Calculated properties

According to PET-OMAD-S (machine-learned potential), the (110) surface of Ca3Au4Ge2 (space group C2/m) (8.2 Å film) has a specific surface energy of 0.94 J m⁻².
According to HSE06 hybrid DFT, a (110) slab of CaMgLa2 (space group P4/mmm, tetragonal) (5.7 Å film) (remark: doubtful: it includes the strain energy of another functional's geometry) has a specific surface energy of 0.66 J m⁻².
At the SG4 level, the (001) surface of NbNiAs (space group Pnma) (7.2 Å film) (remark: doubtful: it includes the strain energy of another functional's geometry) shows a specific surface energy of 2.15 J m⁻².
At the HSE06 hybrid DFT level, a (010) slab of ZrTi4Mn (space group C2/m, monoclinic) (8.9 Å film) (remark: doubtful: it includes the strain energy of another functional's geometry) shows a specific surface energy of 2.16 J m⁻².
According to PET-OMat-S (machine-learned potential), a (100) slab of HfGa2 (space group Cmmm, orthorhombic) (5.9 Å film) has a specific surface energy of 1.43 J m⁻².
According to SevenNet-0 (machine-learned potential), the (11-20) surface of YScAsTe (space group R3m) (10.0 Å film) has a specific surface energy of 0.75 J m⁻².
According to SevenNet-0 (machine-learned potential), the (001) surface of Pb3S2Se (space group Immm) (12.7 Å film) has a specific surface energy of 0.25 J m⁻².
At the DFT (PBEsol) level, a (11-20) slab of Ti6NO2 (space group P-31m, trigonal) (10.2 Å film) shows a specific surface energy of 2.80 J m⁻².